First-principles data

Compound, Space group, Case, Functional, "Calculated direct gap Eg,dir [eV]", experiment
zinc-blende SiC, -, +1.5% (111) biaxial strain, GLLB-SC, 5.421, "unstrained SiC (3C, F-43m): smallest direct gap 6.0 eV (298 K)"
beta-Ge3N4, No. 176, "under biaxial strain of +1.5% in the (0001) plane, other dimensions fixed", DFT-r2SCAN, 2.277, -
ScGe2SbTe5, P3m1, +0.8% uniaxial strain along [1-100], rev-vdW-DF2, 0.394, -
Li2HfWO6, C2, +1.6% uniaxial strain along [001], DFT-PBE, 3.559, -
InAl3PAs3, Cm, -, HSE06@PBE, 2.174, -
Ge2Bi3SbTe8, -, "atomically thin sheet, strained +1.5% along both in-plane axes", HSE06@PBE, 1.359, -
GaAlN2, No. 123, +1.6% (001) biaxial strain, PBE0@PBE, 3.750, -
InGa2N3, Cmc21, "-1.5% uniaxial strain along [100], other dimensions held", DFT (LDA), 0.983, -